r2SCAN gives Rh on Zr's site in ZrO2 [P42/nmc] (remark: this charge state isn't settled) a Bader charge of the Rh atom (defect charge +7) of 2.11 e and a Bader charge of the Rh atom (defect charge +6) of 2.00 e.
r2SCAN gives a substitutional Rh impurity at the Ta site in B-Ta2O5 [C2/c, No. 15] a Bader charge of the Rh atom (defect charge +4) of 2.18 e, a Bader charge of the Rh atom (defect charge +3) of 2.06 e, a Bader charge of the Rh atom (defect charge +2) of 2.05 e, a Bader charge of the Rh atom (defect charge +1) of 2.02 e, a Bader charge of the Rh atom (defect charge 0) of 1.91 e and a Bader charge of the Rh atom (defect charge -1) of 1.76 e.